crystal & space group & case & functional & remark & isotropic ⁵⁷Fe hyperfine coupling a [MHz] & axial ⁵⁷Fe hyperfine coupling b (A∥ = a + 2b) [MHz] \\
\hline
monoclinic gallia & - & Ga-site Fe adjacent to Ga-site In, charge 0, spin 5/2, on the Ga site with 6 O at a mean 2.00 Å and the Ga site with 6 O at a mean 2.00 Å, about C1 symmetry, nucleus: Fe with 6 O at 1.94 to 2.12 Å, part of the defect and with the most spin & PBEsol on HSE06 geometries & transition-metal guests' couplings missed their lab check; the orbital term is left out, and may be large & -16.5 & 0.14 \\
wurtzite gallium(III) nitride & P63mc & Ga-site Be adjacent to Ga-site Fe, charge -1, spin 5/2, about C1 symmetry, nucleus: Fe with 4 N at 1.95 to 1.99 Å, part of the defect and with the most spin & PBEsol on HSE06 geometries & transition-metal guests' couplings missed their lab check; the orbital term is left out, and may be large & -10.9 & 0.10 \\